Task: estimate the r2SCAN+U result for triclinic Cr₂O₈Sr₃Y (P1, #1).
Answer: nearest neighbours (Cr–O) 1.86 Å, nearest neighbours (Y–O) 2.27 Å and nearest neighbours (Sr–O) 2.40 Å

Task: estimate the DFT-r2SCAN result for cubic CrH₆Yb₂ (Fm3̄m, #225).
Answer: nearest neighbours (Cr–H) 1.71 Å and nearest neighbours (Yb–H) 2.49 Å

Task: estimate the DFT-r2SCAN result for Ca4PdAu3 (I4/mmm).
Answer: nearest neighbours (Ca–Au) 3.09 Å and nearest neighbours (Ca–Pd) 3.09 Å

Task: estimate the r2SCAN+rVV10 result for monoclinic AgSe₃SrY (P2₁/m, #11).
Answer: nearest neighbours (Ag–Se) 2.64 Å, nearest neighbours (Y–Se) 2.86 Å and nearest neighbours (Sr–Se) 3.12 Å